Calculated properties

Formula; Space group; Case; Method; Calculated absorption onset relative to the band gap [eV]; Difference in optical absorption threshold between polarizations [eV]; α at λ = 589 nm [per μm]; Theoretical maximum solar cell efficiency for a film 500 nm thick [%]; Real refractive index (589 nm); Birefringence (λ = 589 nm)
Lu3TeS2Br3; P21/m, no. 11; gap: HSE06, wavelength: 589, thickness: 500; an independent-particle absorption spectrum (r²SCAN+D4, shifted to HSE06's gap); 0.52; 0.98; 0.00; 8.2; 2.36; 0.266